compound	space group	case	method	remark	result
Ti4SiB7	Pmmm	element: Si	PBEsol	-	surface energy of the lowest termination of the easiest face 1.73 J/m²; work function of the lowest termination of the easiest face 4.71 eV; share of Si in the easiest face as seen from above 91 %
K3NaLa4O8	R3m	-	r²SCAN	-	calculated least direct gap 3.17 eV
MgHgTe2(01-12)	R-3m	-	r²SCAN+rVV10	perhaps lowered by a distortion	surface energy 0.69 J/m²
Sr4MgSiTe2Se	P63/mmc	-	r²SCAN+rVV10	-	volume 32.1 Å³ per atom